Compound; Functional; Remark; Thermal conductivity at 300 K from Allen-Feldman theory [W/m·K]; Thermal diffusivity at 300 K [mm²/s]
SiAlLiOx glass (Si:Al:Li = 59:33:8); r2SCAN+rVV10; "a learned potential made the glass; the cells have voids; this method failed its lab check; its conductivities tend to be low"; 1.02; 0.533
amorphous Hf70Sr30 oxide; r2SCAN+rVV10; "a learned potential made the glass; this method failed its lab check; its conductivities tend to be low"; 0.710; 0.309
amorphous Si50H33N17 at 1.855 g/cm³; r2SCAN+rVV10; "a learned potential made the glass; this method failed its lab check; its conductivities tend to be low"; 0.467; 0.291
In-Sn-O glass (cation ratio In:Sn = 95:5); r2SCAN+rVV10; "a learned potential made the glass; this method failed its lab check; its conductivities tend to be low"; 0.811; 0.327
amorphous In51Zn22Sn18Hf9 oxide; r2SCAN+rVV10; "a learned potential made the glass; this method failed its lab check; its conductivities tend to be low"; 0.789; 0.311
HfNbYOx glass (Hf:Nb:Y = 51:31:18); r2SCAN+rVV10; "a learned potential made the glass; this method failed its lab check; its conductivities tend to be low"; 0.839; 0.343
amorphous Si49C40N11 at 2.613 g/cm³; r2SCAN+rVV10; "a learned potential made the glass; the glass is under strong stress; this method failed its lab check; its conductivities tend to be low"; 1.27; 0.637
SiAlOx glass (Si:Al = 60:40); r2SCAN+rVV10; "a learned potential made the glass; this method failed its lab check; its conductivities tend to be low"; 0.931; 0.509